Computed values

CaCu2AlS4 in I-42m, no. 121 / DFT-r2SCAN / mean atomic volume: 19 Å³ per atom
Y3ScS8 in P1, no. 1 / DFT-r2SCAN / mean nearest-neighbour (NN) distance of scandium for a coordination number of 7: 2.701 Å
CuHg2BS4 in I-4, no. 82, [100] axis strained uniaxially by +0.75% / DFT-PBEsol / mean atomic volume: 19 Å³ per atom
Fe2Pt3Co in C2/m, no. 12 / N12 / magnetization M: 1.4 μB/atom
CaO2 in Pna21, no. 33, -3% biaxial strain parallel to (001), zero out-of-plane strain / DFT-r2SCAN (remark: without LO-TO splitting) / highest-frequency Γ mode without LO–TO splitting: 914 1/cm
Sc3Ag2Zn3 in P-62m / DFT-PBEsol / E_f: -0.2 eV per atom
Nb3Ta4Mo in P4/mmm, no. 123 / PET-OMat-S (machine-learned potential) / B_0: 187 GPa
Al2S2Se in I41md, no. 109 / r²SCAN+D4 / effective mass of electrons: 0.38 m_0
SrAgSn3 in I4mm, no. 107 / DFT-r2SCAN / density of states within about 0.2 eV of the Fermi energy: 0.264 states/eV per atom / intraband plasma frequency ω_p (isotropic average): 4.892 eV / bare in-plane plasma frequency ω_p,ab: 5.816 eV / ω_p ∥ c: 2.034 eV / direction-averaged ρλ: 22.32 10⁻¹⁶ Ω m² / ρλ perpendicular to the c-axis: 16.23 10⁻¹⁶ Ω m²
CsSnGaCl6 in P312 / DFT-PBEsol / minimum optical phonon frequency ω_min at the Γ point (imaginary modes negative): -39.04 1/cm / average ε_∞: 3.062 / long-wavelength index of refraction (isotropic average): 1.750 / refractive index difference n_e − n_o: -0.205
Rb2HfBr4I2 in C2/m, no. 12, [010] axis strained uniaxially by -2.4% / DFT-r2SCAN / unit cell dimension a: 13.87 Å / b lattice parameter: 7.532 Å / c-axis length: 7.842 Å / mass per unit volume: 4.514 g cm⁻³ / mean nearest-neighbour distance: 2.892 Å / d_min(I–first shell): 2.876 Å
Mo3Ru2Cu in P4/mmm, no. 123 / DFT-PBEsol / ρλ perpendicular to the c-axis: 4.303 10⁻¹⁶ Ω m² / ρλ product along [001]: 13.24 10⁻¹⁶ Ω m² / Poisson's ratio (Voigt–Reuss–Hill average): 0.312 / polycrystalline longitudinal elastic wave velocity v_l: 6.193 km s⁻¹ / S-wave velocity of the polycrystalline material: 3.235 km s⁻¹ / elastic-constant Debye temperature T_D: 446.4 K
WMoTe4 in P-6m2, no. 187 / PBEsol+DMFT / largest local d moment surviving at long times in the paramagnet: 0.047 Bohr magnetons / highest instantaneous on-site magnetic moment of the d electrons: 1.785 Bohr magnetons
Hf3Te2 in I4/mmm, no. 139, +1.5% biaxial strain parallel to (001), zero out-of-plane strain / rVV10 (remark: doubtful) / strain energy: 7.435 meV atom⁻¹
Ge3Si2C in P3m1, no. 156, (10-10)-plane biaxial strain: +1% / GFN1-xTB (tight binding) / minimum optical phonon frequency ω_min at the Γ point (imaginary modes negative): 57.56 1/cm
ScHBrI in P63mc / rVV10 / direction-averaged hole mass m_h (harmonic mean): 0.835 m_0 / shear modulus (VRH average): 16.84 GPa / Hill-averaged Young's modulus: 43.18 GPa / elastic stiffness c11: 96.47 GPa / elastic stiffness c12: 31.55 GPa